First-principles data

Calculations on Re<sub>3</sub>N [P-6m2, hexagonal] with phonons alone in r²SCAN, at 300 K yield an electronic mean free path ℓ at T = 300 K calculated with r²SCAN of 6.4 nm.
Calculations on LaIrSi<sub>2</sub> [Cmcm, orthorhombic] with phonons alone in r²SCAN, at 300 K yield an electronic mean free path ℓ at T = 300 K calculated with r²SCAN of 4.7 nm.
With phonons alone in r²SCAN, at 300 K, we obtain for Sc<sub>2</sub>TlC [P6<sub>3</sub>/mmc, hexagonal] an electronic mean free path ℓ at T = 300 K calculated with r²SCAN of 23.9 nm.
With phonons alone in r²SCAN, at 300 K, we obtain for BaPt3Be2 [P6/mmm] an electronic mean free path ℓ at T = 300 K calculated with r²SCAN of 12.8 nm.